Simulation summary

r²SCAN+rVV10 predicts that a Si dangling bond (backed by three O) near the interface of SiO2 on Si(001) (model 2) (2.6 Å into the amorphous SiO2 from interface 1, total charge 0, reaction: Si• + H2 → Si-H + H) (remark: one path at one site in one model; the products have a lower arrangement; the same calculation in HSE06 missed its lab check) has a formation energy of the final state from the neutral dangling bond and gas-phase H2 of 0.34 eV.

RPBE predicts that a Si dangling bond (backed by three Si, a centre of the Pb family) near the interface of SiO2 on Si0.75Ge0.25(110) with the in-plane lattice parameter of the Si0.75Ge0.25 fixed to that of Si (0.9 Å into the Si0.75Ge0.25 from interface 1, total charge 0, reaction: Si• + H2 → Si-H + H) (remark: one path at one site in one model; the released atom ends up bonded, not free; the products have a lower arrangement; the same calculation in HSE06 missed its lab check) has a formation energy of the final state from the neutral dangling bond and gas-phase H2 of 0.70 eV.

LC-ωPBE predicts that a •N=Si2 center near the Si3N4 interface with polar Al0.25Ga0.75N surfaces (1.8 Å into the amorphous Si3N4 from interface 2, the N face, (000-1), of Al0.25Ga0.75N against Si3N4, total charge 0, reaction: among the atoms of N• + H2, a step that breaks N-H and N-H and forms N-Si, N-H and Si-H) (remark: one path at one site in one model; the dangling bond's spin starts on another atom; the products have a lower arrangement; not checked against measurements) has a formation energy of the final state from the neutral dangling bond and gas-phase H2 of -0.17 eV.

DFT-r2SCAN predicts that a near-interface Si dangling bond backed by three C, Al2O3 on 4H-SiC(0001) (0.9 Å into the 4H-SiC from interface 1, the Si face, (0001), of 4H-SiC against Al2O3, total charge 0, reaction: Si• + H2 → Si-H + H) (remark: one path at one site in one model; the end was held apart, and is no minimum; the H2 is bound to the site; the same calculation in HSE06 missed its lab check) has a formation energy of the final state from the neutral dangling bond and gas-phase H2 of 1.10 eV.